r2SCAN run on bismuth at the Σ5 (001) twist grain boundary in face-centered cubic copper, solute at the most compressed Cu site of the GB, 1 atom per 0.64 nm² (remark: this method missed its lab check) finished: segregation energy ΔE_seg from a bulk Cu substitutional site (negative if bound) = -1.05 eV
r2SCAN run on Au at the coincidence interface of Cu(111) with Ta-terminated trigonal Ta2N(0001), substituting for Cu 1.0 Å from the interface plane, one solute atom per 0.72 nm², matched at 13:9 surface cells, rotated by 13.9°, Ta2N strained by -1.2% and -1.2% (remark: not checked against measurements; an idealized interface, with no sites tried inside the Ta2N) finished: segregation energy ΔE_seg from a bulk Cu substitutional site (negative if bound) = -0.05 eV
r2SCAN run on Mg segregated to the coincidence interface between Cu(111) and N-terminated wurtzite AlN(000-1), substituting for Cu 0.6 Å from the interface plane, one solute atom per 0.72 nm², matched at 13:9 surface cells, rotated by 13.9°, AlN strained by -2.2% and -2.2% (remark: not checked against measurements; an idealized interface, with no sites tried inside the AlN; the cell's two interfaces act on each other across the thin layer) finished: segregation energy ΔE_seg from a bulk Cu substitutional site (negative if bound) = -1.54 eV
PBEsol run on In solute atom at a CSL interface of Cu(111) and Ti(0001), solute coverage 1 atom per 0.66 nm², 4:3 coincidence cell, 30° rotation, Ti strained -0.6% and -0.6% (remark: not checked against measurements; an idealized interface, with no sites tried inside the Ti) finished: lowest segregation energy, referenced to a substitutional site in bulk Cu (negative values favour segregation) = -0.14 eV
r2SCAN run on Br at the Cu(111)/β-Si3N4(0001) coincidence interface, most open Cu site, solute density 1/0.50 nm⁻², coincidence cell 9:1, twist 0°, ε(Si3N4) = -0.3%, -0.3% (remark: not checked against measurements; an idealized interface, with no sites tried inside the Si3N4) finished: segregation energy ΔE_seg from a bulk Cu substitutional site (negative if bound) = -1.48 eV
r2SCAN run on tantalum segregated at the Cu(001)∥TiN(001) coincidence interface, substituting for Cu 1.3 Å from the interface plane, one solute atom per 0.83 nm², matched at 13:9 surface cells, rotated by 33.7°, TiN strained by 1.5% and 1.5% (remark: not checked against measurements; an idealized interface, with no sites tried inside the TiN) finished: segregation energy ΔE_seg from a bulk Cu substitutional site (negative if bound) = -1.19 eV
r2SCAN run on interfacial Y in the Cu(111)/SiO2(0001) coincidence interface (crystalline SiO2, α-quartz structure, O-terminated), most open Cu site, solute density 1/0.66 nm⁻², coincidence cell 4:1, twist 0°, ε(SiO2) = 2.8%, 2.8% (remark: not checked against measurements; an idealized interface, with no sites tried inside the SiO2; may depend strongly on the coverage; the solute relaxes over 1 Å off that site) finished: segregation energy ΔE_seg from a bulk Cu substitutional site (negative if bound) = -5.37 eV
r2SCAN run on Cl solute atom at a CSL interface of Cu(111) and W(110), Cu site, d = 3.1 Å from interface, 1.11 nm²/solute atom, surface cells 10:8, twist θ = 5.3°, ε(W) = -0.3% and -2.3% (remark: not checked against measurements; an idealized interface, with no sites tried inside the W) finished: segregation energy ΔE_seg from a bulk Cu substitutional site (negative if bound) = -0.17 eV